Task: estimate the r²SCAN+rVV10 result for P-62m TaN(10-10) on R-3m Sr3V2O8(01-15).
Answer: shortest distance across 1.98 Å

Q: What does r²SCAN+rVV10 give for cubic nickel(100) on a tetragonal zirconia(001) substrate?
A: The shortest distance across is 1.98 Å and the interface dipole is 0.499 eV.

Q: What does r²SCAN+rVV10 give for cubic copper(111) on a cubic Ca3PN(110) substrate?
A: The shortest distance across is 2.69 Å and the interface dipole is 2.65 eV.

Task: estimate the r²SCAN+rVV10 result for cubic cobalt disilicide (110) on a cubic potassium zinc fluoride (100) substrate.
Answer: shortest distance across 1.71 Å and interface dipole 0.0504 eV

Task: estimate the r²SCAN+rVV10 result for Fm-3m Mg2Si(111) on Fd-3m Si(111).
Answer: shortest distance across 2.52 Å

Task: estimate the r²SCAN+rVV10 result for hexagonal LaCu2(10-11) on a cubic cesium fluoride (100) substrate.
Answer: shortest distance across 2.37 Å and interface dipole 2.43 eV

Task: estimate the r²SCAN+rVV10 result for cubic iridium triantimonide (110) on a cubic magnesium silicide (110) substrate.
Answer: shortest distance across 2.36 Å

Task: estimate the r²SCAN+rVV10 result for cubic indium antimonide (100) on a tetragonal yttrium pyrogermanate (001) substrate.
Answer: shortest distance across 2.21 Å

Q: What does r²SCAN+rVV10 give for tetragonal tantalum dioxide (101) on a tetragonal silver indium telluride (110) substrate?
A: The shortest distance across is 2.79 Å and the interface dipole is -0.763 eV.

Task: estimate the r²SCAN+rVV10 result for tetragonal NbGa3(101) on an orthorhombic aluminum titanate (010) substrate.
Answer: shortest distance across 2.06 Å and interface dipole -0.246 eV

Task: estimate the r²SCAN+rVV10 result for tetragonal titanium hydride (112) on a rhombohedral Ba2PCl(10-14) substrate, coincidence cell 2.
Answer: shortest distance across 2.56 Å and interface dipole 1.39 eV

Task: estimate the r²SCAN+rVV10 result for hexagonal tungsten mononitride (10-10) on a rhombohedral NaInSe2(10-14) substrate.
Answer: shortest distance across 3.30 Å and interface dipole 0.503 eV